{"formula": "MnCoPdNi", "sg": "Pmm2", "case": "biaxially strained by +0.75% in the (100) plane", "xc": "GGA-PBEsol", "net magnetic moment μ [μB per atom]": 1.56}
{"formula": "Mn6GaSn", "sg": "P-6m2", "xc": "r²SCAN", "DOS near EF (about ±0.2 eV) [states/eV per atom]": 0.824, "spin polarisation of the electronic states near the Fermi level [%]": -18.45, "largest local spin magnetic moment μ_spin [μB]": 2.477}
{"formula": "germanium nitride", "sg": "I-43d", "xc": "GGA-PBE", "mass per unit volume [g cm⁻³]": 5.544, "mean NN distance [Å]": 1.872, "cell parameter a [Å]": 6.898, "shortest interatomic distance involving Ge [Å]": 1.872, "expt.": "Ge3N4 (hexagonal): density 5.25 g/cm³ (powder, 298 K)"}
{"formula": "palladium(II) selenide", "sg": "P4_2/m", "xc": "r²SCAN", "cell parameter a [Å]": 6.790, "c [Å]": 6.960, "mass per unit volume [g cm⁻³]": 7.676, "mean NN distance [Å]": 2.452, "shortest interatomic distance involving Pd [Å]": 2.444, "expt.": "a = 6.72, c = 6.9 Å (tetragonal), density 7.8 g/cm³"}
{"formula": "antimony trisulfide", "case": "two-dimensional crystal", "xc": "PBE+D4", "VBM depth below vacuum [eV]": 5.81}
{"formula": "GaInPSb", "sg": "Pmm2", "case": "biaxially strained by -2% in the (001) plane", "xc": "r2SCAN0", "calculated band-gap energy [eV]": 1.05}
{"formula": "Al4ZrC4", "sg": "P-3m1", "case": "[1-100] axis strained uniaxially by +1%", "xc": "PET-MAD-S 1.6 (machine-learned potential)", "ΔE vs. the undeformed cell [meV per atom]": 1.097, "uniaxial stress (tension positive) [GPa]": 2.987}
{"formula": "NiCrPO5", "sg": "C2/c", "xc": "PBE+U", "heat of formation [eV atom⁻¹]": -2.30}
{"formula": "MgLa2O4", "sg": "I4/mmm", "xc": "r2SCAN+D4", "mh* (harmonic average over directions) [m₀]": 1.766}
{"formula": "GeSb2Se4", "case": "two-dimensional crystal", "xc": "GGA-PBEsol", "remark": "doubtful", "work function [eV]": 4.88}
{"formula": "Mo3ZrN2", "sg": "Amm2", "case": "at 15 GPa", "xc": "r²SCAN", "DOS near EF (about ±0.2 eV) [states/eV per atom]": 0.545}
{"formula": "ZrTiGe2O8", "sg": "Immm", "xc": "MACE-MPA-0 (machine-learned potential)", "mean atomic volume [Å³ per atom]": 10.9}
{"formula": "La2MnAlO6", "sg": "R-3", "xc": "GGA-PBE", "heat of formation [eV atom⁻¹]": -2.94}
{"formula": "CsLiTa2O6", "sg": "Fm-3m", "case": "at a pressure of 2.5 GPa", "xc": "GGA-PBEsol", "remark": "without LO-TO splitting", "highest Γ-point phonon frequency [cm⁻¹]": 894}
{"formula": "Ba2TiSnO6", "sg": "Pmm2", "case": "[001] axis strained uniaxially by +1.6%", "xc": "r²SCAN", "mean atomic volume [Å³ per atom]": 13.7}
{"formula": "Sc2AlIn3N6", "sg": "P2/m", "xc": "GGA-PBEsol", "mean atomic volume [Å³ per atom]": 11.4}
{"formula": "TiGeN2O", "sg": "Cc", "case": "[001]–[100] shear strain: +2.25%", "xc": "GLLB-SC", "mh* (harmonic average over directions) [m₀]": 2.361}
{"formula": "CoNiGeSi", "sg": "Pmm2", "case": "biaxially strained by +1.2% in the (010) plane", "xc": "AM05", "DOS near EF (about ±0.2 eV) [states/eV per atom]": 0.543, "mean carrier speed at the Fermi energy [10⁵ m/s]": 3.041, "ΔE vs. the undeformed cell [meV per atom]": 2.181, "average in-plane stress (σxx + σyy)/2 (tensile > 0) [GPa]": 2.169}
{"formula": "B1 thallium chloride", "xc": "PET-OMAD-S (machine-learned potential)", "remark": "without LO-TO splitting", "highest Γ-point phonon frequency [cm⁻¹]": 79, "expt.": "TlCl (Pm-3m): zone-centre TO phonon 63.7 cm⁻¹ (single crystal, 298 K)"}
{"formula": "MgInAlO4", "sg": "R3m", "case": "+1.6% biaxial strain in the (0001) plane", "xc": "r²SCAN", "mean atomic volume [Å³ per atom]": 11.3}
{"formula": "simple cubic germanium", "xc": "GGA-PBE", "mass per unit volume [g cm⁻³]": 6.055, "mean NN distance [Å]": 2.711, "cell parameter a [Å]": 2.711, "average distance from the Ge site to its 6 nearest neighbors [Å]": 2.711, "expt.": "Ge (Fd-3m): density 5.33 g/cm³ (300 K, intrinsic)"}
{"formula": "WMo2Si6", "sg": "C222", "case": "uniaxial strain ∥ [100]: +2%, transverse dimensions constant", "xc": "GGA-PBEsol", "remark": "without LO-TO splitting", "highest Γ-point phonon frequency [cm⁻¹]": 416}
{"formula": "CdZnF4", "sg": "Cmmm", "case": "at a pressure of 3 GPa", "xc": "PET-MAD-S 1.6+D3(BJ) (machine-learned potential)", "mean atomic volume [Å³ per atom]": 12.9}
{"formula": "Sn2HfSiO8", "sg": "Cmm2", "xc": "LDA", "calculated direct gap Eg,dir [eV]": 1.965}